{"formula": "Ir-Ru-Cu-Al compound IrRuCu₂Al₄", "sg": "P3m1, #156", "xc": "DFT (PBEsol)", "atomic volume [Å³/atom]": 14.3}
{"formula": "cesium sodium zinc antimonide (CsNaZn₂Sb₂)", "sg": "P3̄m1, #164", "xc": "HSE06 hybrid DFT", "elastic constant C13 [GPa]": 9.17, "elastic constant C33 [GPa]": 25.61, "elastic constant C44 [GPa]": 12.21, "VRH Poisson's ratio": 0.213, "isotropic aggregate VP [km/s]": 3.302, "S-wave velocity of the polycrystalline material [km/s]": 1.993}
{"formula": "Ir-Co compound IrCo₇", "sg": "Fm3̄m, #225", "case": "constrained to the IrRh₇ lattice", "xc": "DFT (PBEsol)", "remark": "without LO-TO splitting", "highest-frequency Γ mode without LO–TO splitting [cm-1]": 113}
{"formula": "GaAl3P3N", "sg": "Amm2", "xc": "HSE06 hybrid DFT", "atomic volume [Å³/atom]": 17.8}
{"formula": "Ba-Ca-Au-Ag compound BaCaAuAg", "sg": "Amm2, #38", "xc": "DFT (PBEsol)", "bulk modulus K [GPa]": 36}
{"formula": "Sr₆SnGeNF", "sg": "F4̄3m, #216", "xc": "SevenNet-0+D3(BJ) (machine-learned potential)", "lowest optical phonon frequency at Γ (imaginary shown as negative) [cm-1]": -34.71}
{"formula": "Sc-Au-Cd compound ScAu₂Cd", "sg": "Fm3̄m, #225", "xc": "r2SCAN meta-GGA", "E_form [eV per atom]": -0.66}
{"formula": "In₂Al₄P₃As₃", "sg": "P3m1, #156", "xc": "DFT-LDA", "E_form [eV per atom]": -0.40}
{"formula": "GePb₃C₃Sn", "sg": "Amm2, #38", "xc": "HISS", "atomic volume [Å³/atom]": 20.1}
{"formula": "copper scandium selenide (CuScSe₂)", "sg": "I4̄2d, #122", "xc": "B1WC", "theoretical Eg [eV]": 2.13}
{"formula": "BaZrF6", "sg": "Cmme", "xc": "DFT-LDA", "remark": "doubtful: it relaxed to a cell whose proportions differ from the given one's by over 8%", "lowest optical phonon frequency at Γ (imaginary shown as negative) [cm-1]": -40.55}
{"formula": "Ir-Pt compound Ir₅Pt₃", "sg": "P4/mmm, #123", "case": "2.5 GPa", "xc": "HSE06 hybrid DFT", "theoretical Eg [eV]": 0.00}
{"formula": "BiSbTe3", "sg": "P2/m", "xc": "HSE06+D3(BJ)", "remark": "doubtful: it includes the strain energy of another functional's geometry", "mixing energy relative to Sb₂Te₃ and Bi₂Te₃ in the R3̄m structure [meV per atom]": 2.422}
{"formula": "Y2LuAlO", "sg": "P4/mmm", "xc": "HSE06 hybrid DFT", "atomic volume [Å³/atom]": 20.6}
{"formula": "strontium calcium silicide (SrCaSi)", "sg": "F4̄3m, #216", "xc": "GLLB-SC", "electron effective mass [m₀]": 0.52}
{"formula": "Ni-Pt compound NiPt₄", "sg": "C2/m, #12", "xc": "HSE06 hybrid DFT", "net magnetization [μ_B/atom]": 0.57}